Computed values

1. AgTeO3 in P21/m, No. 11: hybrid DFT (HSE06) calculated direct band gap 3.08 eV, calculated density 6.71 g/cc, ΔE vs. competing phases 17 meV per atom
2. NbSb in P63/mmc, No. 194: DFT (r2SCAN) formation energy per atom -0.20 eV/atom
3. NiSiP in P21/c, No. 14: DFT-PBE mean atomic volume 13.6 Å3/atom
4. Ba2LaF7 in P63/mmc, No. 194: DFT (r2SCAN) formation energy per atom -4.26 eV/atom
5. Pr2Mo4O15 in P-1, No. 2: r2SCAN+rVV10 modulus of rigidity (G) 21 GPa, Young's modulus E 56 GPa
6. cordierite (Mg2Al4Si5O18): DFT (r2SCAN) calculated density 2.50 g/cc, ΔE vs. competing phases -1 meV per atom, cohesive energy 6.32 eV/atom [measured: density = 2.505 g/cm³ (cordierite, calculated from X-ray cell)]
7. ilmenite NaBiO3 in R-3: hybrid DFT (HSE06) calculated direct band gap 2.74 eV, calculated band gap in the presence of spin-orbit coupling 2.68 eV [measured: band gap = 2.6 eV]
8. Lu2BiO in P4/nmm: hybrid DFT (HSE06) calculated E_gap 0.00 eV